DFT results

BEEF-vdW gives Co4PtNi (Pmm2) a density of states within about 0.4 eV of the Fermi energy of 1.083 states/eV per atom, a spin polarisation near the Fermi level of -64.24 % and a max. atomic spin moment ms of 1.739 μB. PBEsol gives a Mn substitutional on Hf in Al2Ti4HfC3 (R3m) (1 in 4) a density of states within about 0.4 eV of the Fermi energy of 0.387 states/eV per atom, a spin polarisation near the Fermi level of 4.52 %, a total spin moment ms of the cell of 0.955 μB and a max. atomic spin moment ms of 0.940 μB.